Calculated properties

a single Cu-for-Si substitution in the terminating Si plane of CoSi2(111) was studied in RPBE on rescaled rev-vdW-DF2 geometries (remark: the same calculation in rev-vdW-DF2 missed its lab check on pure metals; the thin clean slab is slightly more stable with its upper planes slid), where its substitution energy of Cu for Si relative to bulk Cu and bulk Si equals 1.27 eV and its segregation energy ΔE_seg referenced to a like site 6.1 Å beneath the surface (negative values favour this site) equals 0.06 eV.
a single O-for-Si substitution in the terminating Si plane of TaSi2(10-12) (O displaced from the lattice site after relaxation) was studied in r²SCAN+rVV10 on rescaled rev-vdW-DF2 geometries (remark: the same calculation in rev-vdW-DF2 missed its lab check on pure metals), where its formation energy of substitutional O on the Si site relative to H2O(g) − H2(g) and Si(s) equals -0.41 eV and its segregation energy ΔE_seg referenced to a like site 4.2 Å beneath the surface (negative values favour this site) equals -3.11 eV.
Within r²SCAN+rVV10 on rescaled rev-vdW-DF2 geometries, I placed in a single Ti vacancy 4.2 Å below the γ-TiAl(110) surface with Al termination (indexed on the four-atom unit cell) (remark: the same calculation in rev-vdW-DF2 missed its lab check on pure metals; the slab may have a lower magnetic state) is found to have an I_Ti defect formation energy with chemical potentials fixed by gas-phase HI minus ½ H2 for I and the elemental solid for Ti of 3.09 eV.
Within BEEF-vdW on rescaled rev-vdW-DF2 geometries, a tetragonal MoSi2(112) slab with one atom of its terminating Si plane replaced by Zr (remark: the same calculation in rev-vdW-DF2 missed its lab check on pure metals) is found to have a substitution energy of Zr for Si relative to bulk Zr and bulk Si of -0.31 eV and a segregation energy ΔE_seg referenced to a like site 4.4 Å beneath the surface (negative values favour this site) of -1.64 eV.
Within RPBE on rescaled rev-vdW-DF2 geometries, W_Ni in NiAl(110) (Al/Ni-terminated, site depth 4.2 Å) (remark: the same calculation in rev-vdW-DF2 missed its lab check on pure metals) is found to have a W-on-Ni substitutional formation energy E_form with chemical potentials from the elemental solids (Ni ferromagnetic) of 2.33 eV.
one I-for-Si substitution 3.1 Å deep in C54-type TiSi2(111) with Si termination (axes chosen so that a < b < c) was studied in RPBE on rescaled rev-vdW-DF2 geometries (remark: the same calculation in rev-vdW-DF2 missed its lab check on pure metals; the clean surface is partly reconstructed), where its I_Si defect formation energy with chemical potentials fixed by gas-phase HI minus ½ H2 for I and the elemental solid for Si equals 3.20 eV and its segregation energy ΔE_seg referenced to a like site 4.4 Å beneath the surface (negative values favour this site) equals 0.00 eV.
the W_Pd defect 2.3 Å below the Pd(111) surface was studied in RPBE on rescaled rev-vdW-DF2 geometries (remark: the same calculation in rev-vdW-DF2 missed its lab check on pure metals), where its substitution energy of W for Pd relative to bulk W and bulk Pd equals -1.49 eV and its segregation energy ΔE_seg referenced to a like site 4.5 Å beneath the surface (negative values favour this site) equals -0.20 eV.
Mn in place of one Mo atom 2.1 Å below the Mo(110) surface was studied in rev-vdW-DF2 (remark: this method missed its lab check on pure metals), where its substitutional defect formation energy E_f (μ_Mn from the isolated atom, μ_Mo from the elemental solid) equals -3.45 eV and its segregation energy ΔE_seg referenced to a like site 4.4 Å beneath the surface (negative values favour this site) equals -0.06 eV.
an Mg atom occupying an Ta site in amorphous Ta50Si20N30 (mean value over the sites sampled) was studied in r2SCAN meta-GGA (remark: not checked against measurements; a learned potential made the glass), where its energy of substitution with Mg and Ta chemical potentials taken from the bulk elements equals 0.79 eV.
Within r²SCAN+rVV10 on rescaled rev-vdW-DF2 geometries, O substituting for one Sc atom at a depth of 4.8 Å in Sc-terminated ScSi(010) (axes c < a < b, O relaxes off the site) (remark: the same calculation in rev-vdW-DF2 missed its lab check on pure metals) is found to have a formation energy of substitutional O on the Sc site relative to H2O(g) − H2(g) and Sc(s) of 2.32 eV.
Within BEEF-vdW on rescaled rev-vdW-DF2 geometries, Ru_Al in CoAl(110) (Al/Co-terminated, site depth 4.1 Å) (remark: the same calculation in rev-vdW-DF2 missed its lab check on pure metals; magnetic, but relaxed without spin) is found to have a substitution energy of Ru for Al relative to bulk Ru and bulk Al of 2.63 eV.
Within r²SCAN+rVV10 on rescaled rev-vdW-DF2 geometries, I substituting for one Ti atom at a depth of 4.5 Å in Ti(0001) (remark: the same calculation in rev-vdW-DF2 missed its lab check on pure metals; magnetic, but relaxed without spin) is found to have an I_Ti defect formation energy with chemical potentials fixed by gas-phase HI minus ½ H2 for I and the elemental solid for Ti of 0.42 eV.
Within r²SCAN+rVV10 on rescaled rev-vdW-DF2 geometries, a single Cu-for-Si substitution in the terminating Si plane of PtSi(011) (indices refer to a cell with b < a < c) (remark: the same calculation in rev-vdW-DF2 missed its lab check on pure metals) is found to have a substitution energy of Cu for Si relative to bulk Cu and bulk Si of 0.59 eV and a segregation energy ΔE_seg referenced to a like site 5.1 Å beneath the surface (negative values favour this site) of 0.11 eV.
Within RPBE on rescaled rev-vdW-DF2 geometries, I in place of one N atom 4.3 Å below the TiN(100) surface (remark: the same calculation in rev-vdW-DF2 missed its lab check on pure metals; run without spin, though it may be magnetic) is found to have a substitution energy (I taken from gaseous HI minus ½ H2, N returned to gaseous NH3 minus 3/2 H2) of 10.12 eV.
Pt_Si in NiSi(010) (Ni/Si-terminated, site depth 1.6 Å) (indices refer to a cell with b < a < c) was studied in BEEF-vdW on rescaled rev-vdW-DF2 geometries (remark: the same calculation in rev-vdW-DF2 missed its lab check on pure metals; a host atom moved far off its site), where its substitution energy of Pt for Si relative to bulk Pt and bulk Si equals 0.37 eV and its segregation energy ΔE_seg referenced to a like site 5.0 Å beneath the surface (negative values favour this site) equals -1.04 eV.
Within rev-vdW-DF2, C in place of one Ru atom 4.3 Å below the Al-terminated RuAl(100) surface (C relaxes off the site) (remark: this method missed its lab check on pure metals) is found to have an energy cost of replacing one ruthenium atom by carbon, relative to gaseous CH4 less 2 H2 and to solid ruthenium of 3.86 eV.
Within RPBE on rescaled rev-vdW-DF2 geometries, I in place of one Ru atom 2.3 Å below the stepped Ru(10-15) surface (remark: the same calculation in rev-vdW-DF2 missed its lab check on pure metals; metastable, as a structure with a displaced host atom lies over 1 eV lower) is found to have an I_Ru defect formation energy with chemical potentials fixed by gas-phase HI minus ½ H2 for I and the elemental solid for Ru of 3.90 eV and a segregation energy ΔE_seg referenced to a like site 3.9 Å beneath the surface (negative values favour this site) of -0.21 eV.
the Ni_Rh substitutional defect 0.8 Å beneath the Si-terminated MnP-type RhSi(011) surface (indices refer to a cell with b < a < c) was studied in r²SCAN+rVV10 on rescaled rev-vdW-DF2 geometries (remark: the same calculation in rev-vdW-DF2 missed its lab check on pure metals), where its substitutional defect formation energy E_f (μ_Ni from ferromagnetic bulk Ni, μ_Rh from bulk Rh) equals 0.61 eV and its segregation energy ΔE_seg referenced to a like site 3.3 Å beneath the surface (negative values favour this site) equals -0.10 eV.
Within BEEF-vdW on rescaled rev-vdW-DF2 geometries, substitutional Hf on one Al site 2.3 Å below the Al-terminated θ-CuAl2(001) surface (remark: the same calculation in rev-vdW-DF2 missed its lab check on pure metals) is found to have a substitution energy of Hf for Al relative to bulk Hf and bulk Al of -0.18 eV and a segregation energy ΔE_seg referenced to a like site 4.7 Å beneath the surface (negative values favour this site) of 0.18 eV.
Within r²SCAN+rVV10 on rescaled rev-vdW-DF2 geometries, the P_Rh defect 3.7 Å below the Rh(100) surface (remark: the same calculation in rev-vdW-DF2 missed its lab check on pure metals) is found to have an E_subst for P replacing Rh, with μ(P) = E(PH3, gas) − (3/2)E(H2, gas) and μ(Rh) = E(solid Rh) per atom of -0.24 eV.
the Br_Cu defect 5.4 Å below the Cu(100) surface was studied in RPBE on rescaled rev-vdW-DF2 geometries (remark: the same calculation in rev-vdW-DF2 missed its lab check on pure metals), where its Br_Cu defect formation energy with chemical potentials fixed by gas-phase HBr minus ½ H2 for Br and the elemental solid for Cu equals 2.56 eV.
Within PBEsol on r²SCAN geometries, an Ti atom occupying an Ta site in amorphous TaC (mean value over the sites sampled) (remark: not checked against measurements; a learned potential made the glass) is found to have an energy of substitution with Ti and Ta chemical potentials taken from the bulk elements of -0.45 eV.
hydrogen replacing one silicon atom in the topmost atomic plane of the cobalt/silicon-terminated (100) surface of CoSi (H sits at the side of the vacancy, whose formation is included) was studied in rev-vdW-DF2 (remark: this method missed its lab check on pure metals; the clean slab may be magnetic; run without spin, though it may be magnetic), where its substitution energy (H taken from gaseous ½ H2, Si returned to solid Si) equals 1.68 eV.
Within RPBE on rescaled rev-vdW-DF2 geometries, Sb substituting for one Mo atom at a depth of 1.5 Å in Si-terminated Mo3Si(110) (Sb displaced from the lattice site after relaxation) (remark: the same calculation in rev-vdW-DF2 missed its lab check on pure metals) is found to have an E_subst for Sb replacing Mo, with μ(Sb) = E(SbH3, gas) − (3/2)E(H2, gas) and μ(Mo) = E(solid Mo) per atom of -0.03 eV and a segregation energy ΔE_seg referenced to a like site 4.1 Å beneath the surface (negative values favour this site) of -2.04 eV.
Cu occupying a single Ru vacancy in CsCl-type RuSi, 2.2 Å below the mixed Ru–Si termination of the (110) surface was studied in r²SCAN+rVV10 on rescaled rev-vdW-DF2 geometries (remark: the same calculation in rev-vdW-DF2 missed its lab check on pure metals), where its substitution energy of Cu for Ru relative to bulk Cu and bulk Ru equals 1.89 eV and its segregation energy ΔE_seg referenced to a like site 4.2 Å beneath the surface (negative values favour this site) equals -0.60 eV.
Within BEEF-vdW on rescaled rev-vdW-DF2 geometries, Ti substituting for one Nb atom at a depth of 4.1 Å in Si-terminated NbSi2(10-12) (remark: the same calculation in rev-vdW-DF2 missed its lab check on pure metals) is found to have a substitution energy of Ti for Nb relative to bulk Ti and bulk Nb of 0.10 eV.
Cl in place of one Si atom 4.4 Å below the Si-terminated tetragonal WSi2(112) surface was studied in r²SCAN+rVV10 on rescaled rev-vdW-DF2 geometries (remark: the same calculation in rev-vdW-DF2 missed its lab check on pure metals), where its Cl_Si defect formation energy with chemical potentials fixed by gas-phase HCl minus ½ H2 for Cl and the elemental solid for Si equals 4.28 eV.
Br_Sc in Al3Sc(111) (Al/Sc-terminated, site depth 2.6 Å) (Br displaced from the lattice site after relaxation) was studied in rev-vdW-DF2 (remark: this method missed its lab check on pure metals), where its Br_Sc defect formation energy with chemical potentials fixed by gas-phase HBr minus ½ H2 for Br and the elemental solid for Sc equals 2.85 eV and its segregation energy ΔE_seg referenced to a like site 4.9 Å beneath the surface (negative values favour this site) equals -1.49 eV.
Sb in place of one Ir atom 0.6 Å below the Si-terminated IrSi(011) surface (axes b < a < c, Sb relaxes off the site) was studied in r²SCAN+rVV10 on rescaled rev-vdW-DF2 geometries (remark: the same calculation in rev-vdW-DF2 missed its lab check on pure metals; metastable, as the impurity lies lower away from the site), where its E_subst for Sb replacing Ir, with μ(Sb) = E(SbH3, gas) − (3/2)E(H2, gas) and μ(Ir) = E(solid Ir) per atom equals -0.93 eV.
Within r²SCAN+rVV10 on rescaled rev-vdW-DF2 geometries, Al substituting for one Ni atom 4.0 Å beneath the (111) surface of ferromagnetic Ni (remark: the same calculation in rev-vdW-DF2 missed its lab check on pure metals) is found to have an Al-on-Ni substitutional formation energy E_form with chemical potentials from the elemental solids (Ni ferromagnetic) of -1.44 eV.
a single Hf-for-Si substitution in the terminating Si plane of NiSi2(111) was studied in r²SCAN+rVV10 on rescaled rev-vdW-DF2 geometries (remark: the same calculation in rev-vdW-DF2 missed its lab check on pure metals), where its substitution energy of Hf for Si relative to bulk Hf and bulk Si equals 0.47 eV and its segregation energy ΔE_seg referenced to a like site 4.6 Å beneath the surface (negative values favour this site) equals 0.20 eV.
Ni2Si(100) (δ phase, Ni termination) with In on one top-plane Ni site (lattice constants ordered b < a < c, indium displaced from the site upon relaxation) was studied in rev-vdW-DF2 (remark: this method missed its lab check on pure metals; the clean slab may be magnetic), where its formation energy of substitutional In on the Ni site relative to InH3(g) − 3/2 H2(g) and ferromagnetic Ni(s) equals -2.40 eV.